{"formula": "amorphous InGaZnO4 with 6.9 OH per nm²", "case": "surface Zn atom (bonded to 3 O, and to I of the adsorbate; 0.8 Å below the adsorbate-free surface's top heavy atom) beside reacted SiH2I2 (split into SiH2 (on O), I (on Zn) and I (on In)), coverage 0.86 per nm²", "xc": "r2SCAN+rVV10", "remark": "one small patch, and a learned potential made the glass; the surface is metastable, as it has a lower form; other products may be lower", "shortest bond length Zn-O [Å]": 1.95, "longest bond length Zn-O [Å]": 2.03, "bond length Zn-I (to the adsorbate) [Å]": 2.52}
{"formula": "(0001) face of wurtzite-structure ZnO after hydroxylation, carrying 5.6 OH bridges per nm²", "case": "surface Zn atom (bonded to 3 O, and to F of the adsorbate; 1.2 Å below the adsorbate-free surface's top heavy atom) beside reacted HF (split into F (on Zn) and H (on O)), coverage 0.92 per nm²", "xc": "r2SCAN+rVV10", "remark": "the slab has an unscreened polarization field; other products may be lower", "shortest bond length Zn-O [Å]": 1.98, "longest bond length Zn-O [Å]": 2.01, "bond length Zn-F (to the adsorbate) [Å]": 1.93}